Simulation summary

According to RPBE, the rock salt indium nitride (001) surface (4.7 Å film) has a work function of 4.10 eV.
According to DFT-PBEsol, the (11-20) surface of NiAs-type CrTe (space group P63/mmc) (6.1 Å film) has a net moment of 1.86 μB per atom.